## Nb6WPt [I4/mmm, no. 139], neutral point defect Nb(Pt), calculated in a cell of 32 atoms
DFT-r2SCAN results
average outward breathing displacement of the defect's nearest neighbours: -0.005 Å
maximum change in position of a host atom: 0.029 Å